Task: estimate the DFT-r2SCAN result for LaScO3 [P-3m1].
Answer: directional harmonic mean hole mass ⟨1/mh*⟩⁻¹ 3.598 m_0

Task: estimate the DFT-PBEsol result for Al4AsSb3 [R3m, #160] (+2% biaxial strain in the (0001) plane).
Answer: directional harmonic mean hole mass ⟨1/mh*⟩⁻¹ 0.437 m_0, energy relative to the unstrained structure 7.994 meV per atom and average of the two in-plane principal stresses (tension taken as positive) 2.260 GPa